{"compound": "perovskite (SrZrO3)_8 cell with Y occupying 1 and Nb occupying 1 of the Zr positions", "system": "lowest-energy configuration found, zero stress, space group P-1, pseudocubic axes with a ≤ b ≤ c", "method": "DFT-LDA", "remark": "the same calculation in r2SCAN+rVV10 missed its lab check", "soft-mode frequency ωs in the a direction [1/cm]": 75, "soft-mode frequency along the b axis [1/cm]": 91, "polar soft-mode frequency ωSM along c [1/cm]": 154, "a-axis soft-mode contribution normalized to the a-axis ionic dielectric constant": 0.14, "relative contribution of the soft mode to the lattice dielectric constant along b": 0.28, "fraction of the c-axis ionic permittivity due to the soft mode": 0.17}
{"compound": "anatase TiO2 supercell of 16 formula units with 1 Ti replaced by Dy and 1 H added interstitially", "system": "most favorable arrangement found, cell and ions relaxed, space group Pm, axes referred to ideal anatase, a ≤ b", "method": "r2SCAN+rVV10", "remark": "this method missed its lab check; functionals disagree on whether it's polar", "soft-mode frequency ωs in the a direction [1/cm]": 246, "soft-mode frequency along the b axis [1/cm]": 251, "polar soft-mode frequency ωSM along c [1/cm]": 280, "a-axis soft-mode contribution normalized to the a-axis ionic dielectric constant": 0.52, "relative contribution of the soft mode to the lattice dielectric constant along b": 0.33, "fraction of the c-axis ionic permittivity due to the soft mode": 0.15}
{"compound": "Ruddlesden-Popper Sr5Ti4O13 with 2 Ti replaced by Zr per 2 formula units", "system": "lowest arrangement found, stress-free, space group Cc, the ideal Ruddlesden-Popper cell's axes a ≤ b", "method": "r2SCAN+rVV10", "remark": "this method missed its lab check; the cell is polar, so this may be a frozen ferroelectric's response", "soft-mode frequency ωs in the a direction [1/cm]": 63, "soft-mode frequency along the b axis [1/cm]": 63, "polar soft-mode frequency ωSM along c [1/cm]": 182, "a-axis soft-mode contribution normalized to the a-axis ionic dielectric constant": 0.10, "relative contribution of the soft mode to the lattice dielectric constant along b": 0.10, "fraction of the c-axis ionic permittivity due to the soft mode": 0.12}
{"compound": "(Nd, Al) co-substituted perovskite SrTiO3 (4 Nd on Sr sites and 4 Al on Ti sites per 8 formula units)", "system": "1 SQS, stress = 0, SG Cc, pseudocubic a ≤ b ≤ c", "method": "DFT-LDA", "remark": "the same calculation in r2SCAN+rVV10 missed its lab check; omits the quantum motion that keeps real SrTiO3 non-polar", "soft-mode frequency ωs in the a direction [1/cm]": 182, "soft-mode frequency along the b axis [1/cm]": 151, "polar soft-mode frequency ωSM along c [1/cm]": 151, "a-axis soft-mode contribution normalized to the a-axis ionic dielectric constant": 0.47, "relative contribution of the soft mode to the lattice dielectric constant along b": 0.17, "fraction of the c-axis ionic permittivity due to the soft mode": 0.17}
{"compound": "periodic (101) heterostructure of rutile-structured TiO2 and ZrO2", "system": "alternating 1 and 3 cation planes, zero stress, space group Pc, ideal rutile axes", "method": "r2SCAN+rVV10", "remark": "this method missed its lab check; the cell is polar, so this may be a frozen ferroelectric's response; undoped rutile TiO2 comes out much too soft", "soft-mode frequency ωs in the a direction [1/cm]": 200, "soft-mode frequency along the b axis [1/cm]": 183, "polar soft-mode frequency ωSM along c [1/cm]": 213, "a-axis soft-mode contribution normalized to the a-axis ionic dielectric constant": 0.40, "relative contribution of the soft mode to the lattice dielectric constant along b": 0.29, "fraction of the c-axis ionic permittivity due to the soft mode": 0.16}
{"compound": "rutile cell of 16 TiO2 formula units with substitution of 1 V for Ti and 1 N for O", "system": "lowest-energy configuration found, relaxed to zero stress, space group Cm, parent rutile axes with a ≤ b", "method": "DFT-LDA", "remark": "the same calculation in r2SCAN+rVV10 missed its lab check; the cell is polar, so this may be a frozen ferroelectric's response; undoped rutile TiO2 comes out much too soft", "soft-mode frequency ωs in the a direction [1/cm]": 73, "soft-mode frequency along the b axis [1/cm]": 73, "polar soft-mode frequency ωSM along c [1/cm]": 88, "a-axis soft-mode contribution normalized to the a-axis ionic dielectric constant": 0.12, "relative contribution of the soft mode to the lattice dielectric constant along b": 0.12, "fraction of the c-axis ionic permittivity due to the soft mode": 0.13}
{"compound": "coherent, periodic (111) multilayer of perovskite-phase CaTiO3 and CaHfO3", "system": "period of 1 + 1 cation planes, relaxed to zero stress, P21/c, pseudocubic frame with a ≤ b ≤ c", "method": "r2SCAN+rVV10", "remark": "this method missed its lab check", "soft-mode frequency ωs in the a direction [1/cm]": 154, "soft-mode frequency along the b axis [1/cm]": 188, "polar soft-mode frequency ωSM along c [1/cm]": 188, "a-axis soft-mode contribution normalized to the a-axis ionic dielectric constant": 0.38, "relative contribution of the soft mode to the lattice dielectric constant along b": 0.11, "fraction of the c-axis ionic permittivity due to the soft mode": 0.11}
{"compound": "perovskite SrTiO3 with 1 Ca for Sr and 1 Hf for Ti in 8 formula units", "system": "one quasi-random cell, stress-free, space group P1, pseudocubic axes a ≤ b ≤ c", "method": "r2SCAN+rVV10", "remark": "this method missed its lab check; the perovskite cell's tilts and polarity may come from its cation order; the cell is polar, so this may be a frozen ferroelectric's response; omits the quantum motion that keeps real SrTiO3 non-polar", "soft-mode frequency ωs in the a direction [1/cm]": 100, "soft-mode frequency along the b axis [1/cm]": 83, "polar soft-mode frequency ωSM along c [1/cm]": 69, "a-axis soft-mode contribution normalized to the a-axis ionic dielectric constant": 0.08, "relative contribution of the soft mode to the lattice dielectric constant along b": 0.26, "fraction of the c-axis ionic permittivity due to the soft mode": 0.12}
{"compound": "Ruddlesden-Popper Sr5Ti4O13 with 2 Sr replaced by Pb per 2 formula units", "system": "lowest-energy arrangement found, stress-free, in P-1, axes from the undistorted RP structure with a ≤ b", "method": "GGA-PBEsol", "remark": "the same calculation in r2SCAN+rVV10 missed its lab check", "soft-mode frequency ωs in the a direction [1/cm]": 41, "soft-mode frequency along the b axis [1/cm]": 95, "polar soft-mode frequency ωSM along c [1/cm]": 60, "a-axis soft-mode contribution normalized to the a-axis ionic dielectric constant": 0.64, "relative contribution of the soft mode to the lattice dielectric constant along b": 0.11, "fraction of the c-axis ionic permittivity due to the soft mode": 0.16}
{"compound": "perovskite BaTiO3 with 2 La for Ba and 2 Sc for Ti in 8 formula units", "system": "one quasi-random cell, stress-free, space group Cm, pseudocubic axes a ≤ b ≤ c", "method": "GGA-PBEsol", "remark": "the same calculation in r2SCAN+rVV10 missed its lab check; the cell is polar, so this may be a frozen ferroelectric's response", "soft-mode frequency ωs in the a direction [1/cm]": 82, "soft-mode frequency along the b axis [1/cm]": 82, "polar soft-mode frequency ωSM along c [1/cm]": 64, "a-axis soft-mode contribution normalized to the a-axis ionic dielectric constant": 0.11, "relative contribution of the soft mode to the lattice dielectric constant along b": 0.11, "fraction of the c-axis ionic permittivity due to the soft mode": 0.29}